Simulation summary

Q: What does HSE06 ΔSCF on r²SCAN+rVV10 geometries give for a surface Zr atom (bonded to 6 O, and to N of the adsorbate; 1.3 Å below the adsorbate-free surface's top heavy atom) beside intact adsorbed NMe3 on bare monoclinic-phase ZrO2 (-111) substrate (coverage 0.75 per nm²) (remark: its lab check passed, but had no case like this; less sure for a transition metal in a compound)?
A: The Zr 3d5/2 chemical shift referenced to the substrate's own Zr 3d5/2 line is 0.00 eV.